{"formula": "HfTaPt4", "sg": "C2/m", "xc": "r2SCAN", "NN Ta–Pt separation [Å]": 2.73, "Pt–Pt nearest-neighbor distance [Å]": 2.74, "NN Hf–Pt separation [Å]": 2.81}
{"formula": "Mg6ZnMnO8", "sg": "P4/mmm", "xc": "r²SCAN+U", "NN Mg–O separation [Å]": 2.06, "NN Mn–O separation [Å]": 2.13, "NN Zn–O separation [Å]": 2.13}
{"formula": "Ti₃NiEu₄O₁₂", "sg": "P1̄, No. 2", "xc": "r²SCAN+U", "NN Ti–O separation [Å]": 1.91, "NN Ni–O separation [Å]": 2.05, "NN Eu–O separation [Å]": 2.37}
{"formula": "Pt₃Ir₃Zr₁₀", "sg": "P6̄2m, No. 189", "xc": "r2SCAN", "Zr–Zr nearest-neighbor distance [Å]": 2.68, "NN Zr–Ir separation [Å]": 2.81, "NN Zr–Pt separation [Å]": 2.84}
{"formula": "In₂Ag", "sg": "I4₁/amd, No. 141", "xc": "r2SCAN", "NN Ag–In separation [Å]": 2.99}
{"formula": "CH₃Cl", "sg": "Cmc2₁, No. 36", "xc": "r²SCAN+rVV10", "NN C–H separation [Å]": 1.09, "NN C–Cl separation [Å]": 1.80}
{"formula": "Ba2GaAsO", "sg": "P21/m", "xc": "r²SCAN+rVV10", "NN Ga–O separation [Å]": 1.90, "NN Ba–O separation [Å]": 2.57, "NN Ga–As separation [Å]": 2.76}
{"formula": "W₂CrCsO₈", "sg": "P3̄m1, No. 164", "xc": "r²SCAN+U", "NN W–O separation [Å]": 1.74, "NN Cr–O separation [Å]": 1.96, "NN Cs–O separation [Å]": 3.28}
{"formula": "Fe₄ZrGe₂", "sg": "Pnnm, No. 58", "xc": "r2SCAN", "Fe–Fe nearest-neighbor distance [Å]": 2.39, "NN Fe–Ge separation [Å]": 2.39, "NN Zr–Ge separation [Å]": 2.92}
{"formula": "Rh3AuGe4", "sg": "Pm", "xc": "r2SCAN", "NN Rh–Ge separation [Å]": 2.39, "NN Au–Ge separation [Å]": 2.51}
{"formula": "AgN2HO6", "sg": "C2/c", "xc": "r²SCAN+rVV10", "NN H–O separation [Å]": 1.21, "NN N–O separation [Å]": 1.23, "NN Ag–O separation [Å]": 2.47}
{"formula": "Cu₂Pt₃Pd", "sg": "Fddd, No. 70", "xc": "r2SCAN", "Pt–Pt nearest-neighbor distance [Å]": 2.67, "NN Pt–Cu separation [Å]": 2.70, "NN Pd–Cu separation [Å]": 2.71}